Rh(acac)2 adsorbed on Rh(211) (acac: acetylacetonate) was studied in rev-vdW-DF2, where its shortest Rh(adsorbate)–Rh(surface) bond length equals 2.57 Å, its nearest-neighbour C_ads–Rh_surf distance equals 2.16 Å, its nearest-neighbour O_ads–Rh_surf distance equals 2.00 Å, its longest carbon-carbon bond length in the adsorbate equals 1.51 Å, its largest C-O bond length inside the adsorbate equals 1.32 Å and its largest Rh-O bond length inside the adsorbate equals 2.19 Å. Within scalar-relativistic r2SCAN, an isolated pair of neutral Pd and Pt atoms (lowest electronic state found) is found to have a relative energy E_rel of the second-lowest vs. the lowest electronic configuration found at 1 Å of 0.43 eV, a relative energy E_rel of the second-lowest vs. the lowest electronic configuration found at 1.1 Å of 0.46 eV, a relative energy E_rel of the second-lowest vs. the lowest electronic configuration found at 1.2 Å of 0.85 eV, a relative energy E_rel of the second-lowest vs. the lowest electronic configuration found at 1.3 Å of 0.10 eV, a relative energy E_rel of the second-lowest vs. the lowest electronic configuration found at 1.4 Å of 0.01 eV and a relative energy E_rel of the second-lowest vs. the lowest electronic configuration found at 1.5 Å of 0.22 eV.